Q: What does r²SCAN give for Ca2Rh5ZnP2 (No. 127)?
A: The D(EF) is 0.26 per eV per atom.

Q: What does r²SCAN give for Cu3AuAl2 (No. 141)?
A: The C11 is 182 GPa, the C12 is 147 GPa, the C13 is 112 GPa, the C33 is 220 GPa, the C44 is 83.6 GPa and the C66 is 97.8 GPa.